DFT results

YPd2Ga3 [Cmcm, No. 63]
functional: DFT-r2SCAN
density of electronic states at ε_F: 0.51 per eV per atom

Sr2ScPt3Ge4 [P-4m2, No. 115]
functional: DFT-r2SCAN
density of electronic states at ε_F: 0.46 per eV per atom

FeCo5Ga6 [Immm, No. 71]
functional: DFT-r2SCAN
density of electronic states at ε_F: 0.30 per eV per atom

Y3Zn4Ga2 [C2/m, No. 12]
functional: DFT-r2SCAN
density of electronic states at ε_F: 0.57 per eV per atom

Fe3Pd4Pt [Pmma, No. 51]
functional: DFT-r2SCAN
density of electronic states at ε_F: 0.43 per eV per atom

CaMn2Si2 [I4/mmm, No. 139]
functional: DFT-r2SCAN
density of electronic states at ε_F: 0.33 per eV per atom

LaMg8Al4 [I4/mmm, No. 139]
functional: DFT-r2SCAN
density of electronic states at ε_F: 0.38 per eV per atom

BiSb11 [Cm, No. 8]
functional: r2SCAN+rVV10
density of electronic states at ε_F: 0.036 per eV per atom